DFT results

[HSE06 on r2SCAN geometries] InGaZnO4 in the amorphous phase, O atom (bonded to 2 Ga and 2 Zn; 3.13 Å from the defect) at interstitial H (charge +1; as a hydroxyl; nearest metals In at 2.5 Å, Ga at 2.5 Å, Zn at 2.5 Å, In at 2.5 Å and In at 3.0 Å) (remark: such values missed their lab check; a learned potential made the glass): quadrupole coupling C_Q of ¹⁷O = 2.26 MHz